r2SCAN+D3(BJ)-ATM gives FOV [P4_12_12, no. 92] a total magnetic moment per atom of 0.67 μ_B/atom. r2SCAN+rVV10 predicts that the (100) surface plane of Al5AsSb4 [Imm2, no. 44] (4.3 Å slab) (remark: doubtful: it includes the strain energy of another functional's geometry) has a γ_surf of 0.65 J/m2. DFT-r2SCAN gives the (100) surface plane of FePPd [P4/nmm, no. 129] (5.4 Å slab) a vacuum work function of 4.85 eV. MACE-MPA-0 (machine-learned potential) gives GeMgO6Sc2 [R3, no. 146] a formation enthalpy of -2.95 eV atom⁻¹. DFT-r2SCAN predicts that a neutral nitrogen vacancy (VN) in Al2InNP2 [I-4m2, no. 119] (30-atom simulation cell, with respect to the elemental phases) has an E_form of 3.27 eV. DFT-r2SCAN gives the (100) surface plane of Al2Sn2Sr3 [Immm, no. 71] (11.1 Å slab) a vacuum work function of 3.58 eV. DFT-r2SCAN predicts that substitutional silicon on the phosphorus site (SiP) (site 1 of 6) in AsGa3In4P6 [R3m, no. 160] (on 1 of 18 sublattice sites) has a lattice parameter along the a axis of 4.054 angstrom, a length of lattice vector c of 70.17 angstrom, an avg. dopant–NN distance (4 neighbors) of 2.464 angstrom and a ΔV_atom/V_atom of 0.206 %. BLYP gives substitutional lithium on the cobalt site (LiCo) in L12 Co3Ta (on 1 of 24 sublattice sites) (remark: doubtful: it includes the strain energy of another functional's geometry) a substitution energy of 0.66 eV. PET-OMat-S (machine-learned potential) predicts that NbMo3WAl [Cm] has a polycrystalline transverse sound velocity of 2.816 km s⁻¹ and an elastic-constant Debye temperature TD of 371.6 K. DFT-r2SCAN predicts that Au2BaCa2 [I4/mmm, no. 139] has an atomic volume of 31.2 Å³/atom. MS-PBEl gives a 2D sheet of AlAsSSi [P3m1, no. 156] (1 layer thick) (remark: doubtful: it includes the strain energy of another functional's geometry) a formation enthalpy of -0.52 eV atom⁻¹. TM gives substitutional cadmium on the indium site (CdIn) (next to 4 Ag and 8 Ti) in AgIn3Ti4 [Fmmm, no. 69] (on 1 of 12 sublattice sites) a density of states N(E) averaged over approximately EF ± 0.4 eV of 1.043 states/eV per atom. DFT-HSE06 gives Al2CuPtRu2 [P4/mmm, no. 123] a density of states N(E) averaged over approximately EF ± 0.2 eV of 0.736 states/eV per atom. r2SCAN+D3(BJ) gives substitutional silver on the indium site (AgIn) in CuAu-type CuInS2 (on 1 of 8 sublattice sites) a substitution energy of 1.96 eV. DFT-PBEsol predicts that Ni3Cu [Imm2] has a density of states N(E) averaged over approximately EF ± 0.2 eV of 1.319 states/eV per atom, a mean carrier speed at the Fermi energy of 2.086 10⁵ m/s, a spin polarization P close to the Fermi level of -70.01 % and a largest atomic spin magnetic moment of 0.530 μB. optB88-vdW gives SeSn2Te [Pmc2_1, no. 26] a formation enthalpy of -0.40 eV atom⁻¹. r2SCAN+D4 gives substitutional iodine on the tellurium site (ITe) (site 1 of 2) in Cu2MgSSiTe3 [Cm, no. 8] (on 1 of 12 sublattice sites) a net magnetic moment of the simulation cell (spin only) of 1 μB and a largest atomic spin magnetic moment of 0.199 μB. DFT-r2SCAN gives the (101) surface of Ag4Al3 [I4/mmm] (8.5 Å film) a γ_surf of 1.04 J/m2. DFT-HSE06 gives the (100) surface plane of CuInNi2 [I-4m2, no. 119] (7.5 Å slab) a vacuum work function of 4.36 eV. HSE12s predicts that Pd2AgGa [P4/mmm] has a density of states N(E) averaged over approximately EF ± 0.2 eV of 0.241 states/eV per atom and a mean carrier speed at the Fermi energy of 10.44 10⁵ m/s. DFT-HSE06 gives a neutral strontium vacancy (VSr) (9-fold site) in HgP2Sr2 [Cmc2_1, no. 36] (30-atom simulation cell) a theoretical width of the largest electronic gap close to EF of 0.967 eV and a theoretical electronic gap between occupied and empty levels of 0.000 eV. DFT-r2SCAN gives Ni3RuTi4 [P4/mmm, no. 123] a lattice parameter along the a axis of 4.268 angstrom and a length of lattice vector c of 5.987 angstrom. HISS predicts that the (101) surface plane of O2Sb3Sr6 [I4/mmm, no. 139] (4.9 Å slab) has a theoretical electronic band gap of 0.00 eV. HISS predicts that substitutional antimony on the silicon site (SbSi) in AlSc2Si2 [C2/m, no. 12] (on 1 of 12 sublattice sites) has a density of states N(E) averaged over approximately EF ± 0.4 eV of 0.330 states/eV per atom. SevenNet-l3i5 (machine-learned potential) predicts that Sc5SnTe5 [C2/m, no. 12] has a formation enthalpy of -1.11 eV atom⁻¹. vdW-DF-cx gives LuTeH [P-6m2] a G_VRH of 58.21 GPa, a Young's modulus (Voigt–Reuss–Hill average) of 138.1 GPa, a c11 of 145.1 GPa, a c12 of 38.73 GPa, a c13 of 35.81 GPa and a c33 of 148.2 GPa. HISS+SOC gives the (100) surface plane of SSc5Se4 [I4/m, no. 87] (8.5 Å slab) (remark: doubtful: it includes the strain energy of another functional's geometry) a γ_surf of 0.81 J/m2. BEEF-vdW predicts that the (110) surface plane of YZn2Zr [Fm-3m, no. 225] (4.8 Å slab) (remark: doubtful: the average over energy may be far from the value at the Fermi level itself, and can even change the other way) has a density of states N(E) averaged over approximately EF ± 0.2 eV of 1.261 states/eV per atom. DFT-PBEsol gives CuMgP [P6_3/mmc, no. 194] a formation enthalpy of -0.42 eV atom⁻¹. DFT-PBEsol gives PtTa5 [C2/m, no. 12] a density of states N(E) averaged over approximately EF ± 0.2 eV of 0.660 states/eV per atom, a G_VRH of 82.60 GPa, a Young's modulus (Voigt–Reuss–Hill average) of 221.3 GPa, a VRH Poisson's ratio of 0.340, a longitudinal wave velocity of the polycrystalline aggregate of 4.378 km s⁻¹ and a polycrystalline transverse sound velocity of 2.157 km s⁻¹. DFT-r2SCAN gives the (110) surface plane of C4NbTa2Ti [P4/mmm, no. 123] (4.4 Å slab) a vacuum work function of 3.34 eV. rSCAN predicts that Ge3Mg3Pd2Ru [P-62m, no. 189] has a density of states N(E) averaged over approximately EF ± 0.4 eV of 0.418 states/eV per atom.